DFT results

the gas-phase protolysis Rh(EtCp)(cod) + HI → Rh(cod)I + EtCpH (EtCpH: 1-ethylcyclopentadiene, cod: 1,5-cyclooctadiene) was studied in ωB97X-D3(BJ), where its Rh–I internuclear separation for the new bond in the first-listed product equals 2.56 Å, its Mayer bond order (MBO) of the newly formed Rh–I bond in the first product equals 0.90, its net atomic charge of Rh in the first product by Hirshfeld partitioning equals 0.31 e, its H–C internuclear separation for the new bond in the second-listed product equals 1.11 Å and its Mayer bond order of the new H-C bond in the second product equals 0.92.